Calculated properties

We ran r2SCAN on NiPd3Sb2 [Ibam] and found that its density of states at the Fermi energy including spin-orbit interaction is 0.67 per eV per atom.

We ran r2SCAN on Sr2Pd4AuGe3 [P-4m2, No. 115] and found that its interband ε2 at 0.5 eV is 68, its interband ε2 at 0.75 eV is 46, its interband ε2 at 1 eV is 32, its interband ε2 at 1.25 eV is 21, its interband ε2 at 1.5 eV is 17 and its interband ε2 at 2 eV is 9.3.